Calculated properties

According to DFT-LDA, Bi3SbS3 (No. 11) has a hole conductivity effective mass (directional harmonic mean) of 0.382 m0.

According to PET-OMat-S (machine-learned potential), Y4Au2InGa (R-3m) has an elastic stiffness coefficient c11 of 87.20 GPa, an elastic stiffness coefficient c12 of 75.41 GPa, an elastic stiffness coefficient c13 of 44.68 GPa, an elastic stiffness coefficient c33 of 111.8 GPa and an elastic stiffness coefficient c44 of -0.23 GPa.